Within r2SCAN on HSE06 geometries, Ba on Hf's site next to F on O's site in monoclinic HfO2 [P21/c] (charge 0, spin 1/2, on the O site with 3 Hf at a mean 2.08 Å, about C1 symmetry, nucleus: Hf with 8 O at 2.04 to 2.88 Å, 2.16 Å from the atom with the most spin) (remark: this charge is never the stable one) is found to have a spin-up minus spin-down electron count in the atom's Voronoi cell of -0.007 electrons.

The band of the bend of OH bonded to La and Si (mixed with the Si-O stretch of OH bonded to La and Si; the 2nd highest in wavenumber of 3 such; one mode per cell) at the reacting site after the step La-O-H* + HfCl4 → La-O-HfCl3* + HCl (earlier: LaCp3 binds at O-H and loses Cp as CpH, then H2O replaces the grafted group's Cp with OH, releasing CpH (twice)) on α-cristobalite SiO2(101) with 4.9 single silanols per nm² (1.6 nm² cell) was studied in rev-vdW-DF2 (remark: not checked against measurements; the product may have lower forms), where its IR intensity per cell with the field normal to the surface equals 2.3 km/mol.